Calculated properties

According to RPBE//r²SCAN+rVV10, the reaction HF(g) → F(surface) + 1/2 H2(g) on initially bare Pd(111), after adsorbing 15.3 F per nm² (0.79 nm² cell) (remark: r2SCAN+rVV10 missed its lab check; a rebuilt layer, which a real surface needn't reach; its electronic state is in doubt; r2SCAN+rVV10's magnetism here may be an artefact) has a mean ΔE_rxn from zero up to this coverage of 1.02 eV.

At the RPBE//r²SCAN+rVV10 level, the reaction HCl(g) → HCl(surface, split or whole) on hydroxylated m-ZrO2(001) (7.5 bridging OH/nm²) after adsorption of 5.6 HCl/nm² (cell area 1.07 nm²) (remark: not checked against measurements; a rebuilt layer, which a real surface needn't reach) shows a mean ΔE_rxn from zero up to this coverage of -0.48 eV and a coverage-averaged reaction energy, 3.7 nm⁻² → this coverage of -0.21 eV.

At the RPBE//r²SCAN+rVV10 level, the reaction Cl(g) → Cl(surface) on Cl-adsorbed Si(111) (θ = 7.8 Cl/nm², clean starting surface: 2×2 with adatoms and rest atoms) (cell area 1.53 nm²) (remark: r2SCAN+rVV10 missed its lab check on metals; a rebuilt layer, which a real surface needn't reach) shows a mean ΔE_rxn from zero up to this coverage of -3.50 eV.

At the HSE06//r²SCAN+rVV10 level, the reaction H(surface) + 1/2 Br2(g) → Br(surface) + 1/2 H2(g) on diamond(100)-(2×1), with one H on each dimer atom, after replacing 15.8 H per nm² by Br (1.01 nm² cell) (remark: r2SCAN+rVV10 missed its lab check on metals; a rebuilt layer, which a real surface needn't reach) shows a mean ΔE_rxn from zero up to this coverage of 2.00 eV.

At the rev-vdW-DF2//r²SCAN+rVV10 level, the reaction 1/2 N2(g) → N(surface) on initially clean NiAl(110) after adsorption of 4.3 N atoms per nm² (cell area 0.92 nm²) (remark: r2SCAN+rVV10 missed its lab check; a rebuilt layer, which a real surface needn't reach) shows a mean ΔE_rxn from zero up to this coverage of -0.33 eV and a coverage-averaged reaction energy, 1.1 nm⁻² → this coverage of -0.32 eV.

At the RPBE//r²SCAN+rVV10 level, the reaction H(g) → H(surface) on bare Ru(10-10) following hydrogen adsorption, 8.7 × 10¹⁴ cm⁻² H added (cell area 0.92 nm²) (remark: r2SCAN+rVV10 missed its lab check; its electronic state is in doubt; r2SCAN+rVV10's magnetism here may be an artefact) shows a mean ΔE_rxn from zero up to this coverage of -2.73 eV.

According to RPBE//r²SCAN+rVV10, the reaction HCl(g) → HCl(surface, split or whole) on initially bare α-MoO3(010), after adsorbing 7.0 HCl per nm² (1.29 nm² cell) (remark: not checked against measurements; a rebuilt layer, which a real surface needn't reach; the slab may be too thin) has a mean ΔE_rxn from zero up to this coverage of -0.09 eV and a coverage-averaged reaction energy, 5.4 nm⁻² → this coverage of 0.02 eV.

At the rev-vdW-DF2//r²SCAN+rVV10 level, the reaction 1/2 O2(g) → O(surface) on bare Ag(111) following oxygen adsorption, 10.4 × 10¹⁴ cm⁻² O added (cell area 0.86 nm²) (remark: r2SCAN+rVV10 missed its lab check; a rebuilt layer, which a real surface needn't reach) shows a mean ΔE_rxn from zero up to this coverage of -0.44 eV and a coverage-averaged reaction energy, 7.0 nm⁻² → this coverage of -0.33 eV.

At the HSE06//r²SCAN+rVV10 level, the reaction S(surface) + HCl(g) + 1/2 H2(g) → Cl(surface) + H2S(g) on monolayer MoS2 with 8.6 × 10¹⁴ cm⁻² of its sulfur atoms replaced by chlorine (cell area 1.40 nm²) (remark: not checked against measurements; a rebuilt layer, which a real surface needn't reach) shows a coverage-averaged reaction energy, 5.7 nm⁻² → this coverage of 0.50 eV.

At the r²SCAN+rVV10 level, the reaction 1/2 F2(g) → F(surface) on initially bare Au(100), after adsorbing 23.8 F per nm² (1.34 nm² cell) (remark: this method missed its lab check; a rebuilt layer, which a real surface needn't reach) shows a mean ΔE_rxn from zero up to this coverage of -1.77 eV and a coverage-averaged reaction energy, 17.8 nm⁻² → this coverage of -1.53 eV.

At the rev-vdW-DF2//r²SCAN+rVV10 level, the reaction HCl(g) → Cl(surface) + 1/2 H2(g) on initially adsorbate-free p(2×2) buckled-dimer Si0.5Ge0.5(100), bearing 3.3 adsorbed Cl atoms per nm² (cell area 1.23 nm²) (remark: r2SCAN+rVV10 missed its lab check on metals; one random arrangement of the alloy) shows a mean ΔE_rxn from zero up to this coverage of -1.52 eV.

According to HSE06//r²SCAN+rVV10, the reaction H(surface) + 1/2 Cl2(g) → Cl(surface) + 1/2 H2(g) on H-covered 4H-SiC(0001) face (H:Si = 1:1 in the top layer) after 1.0 H per nm² are replaced by Cl (cell area 0.98 nm²) (remark: r2SCAN+rVV10 missed its lab check on metals; on the hexagonally stacked one of this polytype's two terraces) has a mean ΔE_rxn from zero up to this coverage of -1.71 eV.

At the rev-vdW-DF2//r²SCAN+rVV10 level, the reaction HCl(g) → HCl(surface, split or whole) on rearranged form of α-cristobalite SiO2(101) with NH2, after adsorbing 0.6 HCl per nm² (1.63 nm² cell) (remark: not checked against measurements; the surface is metastable, as it has a lower form) shows a mean ΔE_rxn from zero up to this coverage of -0.63 eV.

At the rev-vdW-DF2//r²SCAN+rVV10 level, the reaction O(surface) + H2S(g) → S(surface) + H2O(g) on initially pristine MgO (100), with 11.4 O per nm² replaced by S (cell area 1.41 nm²) (remark: not checked against measurements; a rebuilt layer, which a real surface needn't reach; the slab may be too thin) shows a mean ΔE_rxn from zero up to this coverage of 0.78 eV and a coverage-averaged reaction energy, 8.5 nm⁻² → this coverage of 0.66 eV.

At the HSE06//r²SCAN+rVV10 level, the reaction O(surface) + Cl2(g) → 2 Cl(surface) + 1/2 O2(g) on initially bare Cu2O(111), after replacing 7.3 O per nm² by 2 Cl each (cell area 1.24 nm²) (remark: not checked against measurements; a rebuilt layer, which a real surface needn't reach) shows a mean ΔE_rxn from zero up to this coverage of -1.36 eV.

At the r²SCAN+rVV10 level, the reaction N(surface) + 3/2 Cl2(g) → 3 Cl(surface) + 1/2 N2(g) on initially bare NbN(100), after replacing 5.2 N per nm² by 3 Cl each (cell area 0.78 nm²) (remark: not checked against measurements; a rebuilt layer, which a real surface needn't reach; the slab may be too thin) shows a mean ΔE_rxn from zero up to this coverage of -4.37 eV.